DFT results

Calculations on an O atom (bonded to 1 In, 1 Ga and 2 Zn at 1.99 to 2.23 Å) in glassy InGaZnO4 (non-defective cell, melt-quench realization 7) with HSE06 on r2SCAN geometries (remark: such values missed their lab check; a learned potential made the glass) yield a quadrupole coupling C_Q of ¹⁷O of 1.71 MHz. Calculations on a Se-for-O substitution (SeO) in α-quartz SiO2 (charge +1, spin 1/2, about C1 symmetry, nucleus: O with 2 Si at 1.62 Å, 2.88 Å from the atom with the most spin) with HSE06 yield a net p spin on the atom (in its PAW sphere) of 0.018 electrons.